MnFe3Ni12 (space group P4/mmm) / PET-OMat-S (machine-learned potential) / elastic modulus C44: 133.9 GPa / Poisson's ratio (Voigt–Reuss–Hill average): 0.262 / longitudinal wave velocity of the polycrystalline aggregate: 5.801 km s⁻¹ / transverse sound velocity v_t of the polycrystalline aggregate: 3.295 km s⁻¹ / θ_D^el: 489.1 K
ordered AgAlS0.5Te1.5 (space group P1), P1 configuration, 42% heteroatomic pairs / HSE06 / formation energy per atom: -0.57 eV per atom
Nb4PbC2 (space group R-3m) / HSE06 / calculated band gap E_g: 0.00 eV
ordered GaSb0.25As0.75 (space group P6_3mc) / GFN1-xTB (tight binding) / Hill shear modulus: 27.23 GPa / aggregate Young's modulus Y (VRH): 70.41 GPa / elastic modulus C11: 95.63 GPa / elastic modulus C12: 41.52 GPa / elastic modulus C13: 29.72 GPa / elastic modulus C33: 117.2 GPa